First-principles data

compound  case  theory  remark  minimum W-Cu distance [angstrom]  QTAIM (Bader) atomic charge of the W solute [e]  dilation normal to the GB plane relative to the clean GB [angstrom]
W at the Σ3 (111)[1-10] symmetric tilt grain boundary (coherent twin) in fcc Cu  substituting for Cu, 6.02 solute atoms per nm²  r²SCAN  the solute's site lies off the boundary plane  2.53  0.58  0.20